reaction Ru(cyclo[CH2CHCHCHCHCH])(PhEt)* → Ru(PhEt)* + cyclo[CH2CHCHCHCHCH]* on Ru(0001), PhEt: ethylbenzene by rev-vdW-DF2 (remark: the saddle has no imaginary mode on a rigid slab; the barrier may be far too high, as the path may not begin at the reactant's lowest pose; DFT didn't follow the whole path) → Ru-C bond length in the transition state (breaking bond) 2.16 angstrom, net atomic Bader charges summed over the adsorbate in the transition state -0.59 e, ΔZPE‡ (forward) -0.04 eV